| formula | symmetry | method | theoretical Eg [eV] |
|---|---|---|---|
| tetragonal MgCaS₂ | #123 | DD-r2SCANH | 3.87 |